First-principles data

ZrHf4C5 (R-3m), neutral zirconium-on-hafnium antisite defect (site 2 of 2), simulation box of 30 atoms by PBE => average DOS within approximately ±0.4 eV of the Fermi level 0.148 states/eV per atom
WTaS4, atomically thin sheet by PBE => average DOS within approximately ±0.4 eV of the Fermi level 0.383 states/eV per atom
NbTiH4 (R-3m), neutral hydrogen monovacancy (4-fold site), simulation box of 24 atoms by PBEsol => average DOS within approximately ±0.4 eV of the Fermi level 0.420 states/eV per atom
L12 Pt3V, tungsten on the vanadium site, on 1 of 8 sublattice sites by PBE => average DOS within approximately ±0.4 eV of the Fermi level 1.024 states/eV per atom, spin polarisation near the Fermi level 67.73 %, net spin magnetization integrated over the cell 10.78 μB, largest on-site spin moment 1.597 μB
MoW7 (C2/m), tantalum on the tungsten site (site 3 of 4), on 1 of 21 sublattice sites by r²SCAN => average DOS within approximately ±0.4 eV of the Fermi level 0.426 states/eV per atom
dihafnium silicide (Hf2Si) (I4/mcm), neutral hydrogen at an interstitial site, simulation box of 24 atoms by RPBE => average DOS within approximately ±0.4 eV of the Fermi level 0.390 states/eV per atom
TaTiSi4 (C2), aluminum on the silicon site (site 1 of 4), on 1 of 20 sublattice sites by PW91 => average DOS within approximately ±0.4 eV of the Fermi level 0.365 states/eV per atom
MoSi3C4 (Cm), neutral C-on-Si antisite (site 5 of 6), 32-atom cell by PW91 => average DOS within approximately ±0.4 eV of the Fermi level 0.229 states/eV per atom
Fe3Mn3Si2 (P-6m2), gallium on the silicon site (site 1 of 2), x_Ga = 16.7% by PBEsol => average DOS within approximately ±0.4 eV of the Fermi level 1.060 states/eV per atom, spin polarisation near the Fermi level 2.48 %, net spin magnetization integrated over the cell 26.8 μB, largest on-site spin moment 1.514 μB
HfSTe (P-6m2) by LDA => average DOS within approximately ±0.4 eV of the Fermi level 0.579 states/eV per atom
C15 Ir2Y (Fd-3m), nickel on the iridium site, on 1 of 16 sublattice sites by PBEsol => average DOS within approximately ±0.4 eV of the Fermi level 0.708 states/eV per atom
fcc palladium, neutral nitrogen at an interstitial site, simulation box of 27 atoms by RPBE (remark: doubtful) => average DOS within approximately ±0.4 eV of the Fermi level 1.365 states/eV per atom